Sc substituting for Al next to C substituting for N in AlN (charge 0, spin 1/2, about C3v symmetry, nucleus: Al with 4 N at 1.90 to 1.91 Å, 2.84 Å from the atom with the most spin) was studied in PBEsol on HSE06 geometries, where its ²⁷Al nuclear quadrupole coupling constant (NQCC) equals 2.71 MHz and its N↑ − N↓ in the atom's Voronoi cell equals 0.003 electrons.
Within DFT-HSE06, a H interstitial defect next to N substituting for O in theta-Al2O3 (charge -1, spin 1/2, on the O site with 3 Al at a mean 1.83 Å, about Cs symmetry, nucleus: Al with 6 O at 1.82 to 2.01 Å, 4.1 Å from the atom with the most spin, mean of 2 alike) (remark: this charge is never the stable one) is found to have a ²⁷Al nuclear quadrupole coupling constant (NQCC) of -4.11 MHz, an EFG asymmetry parameter η of 0.68, a N↑ − N↓ in the atom's Voronoi cell of 0.007 electrons, a site-projected net spin of s character (PAW sphere) of 0.004 electrons, a PAW-sphere p spin population of the atom of 0.002 electrons and a d-orbital spin population in the atom's PAW sphere of 0.001 electrons.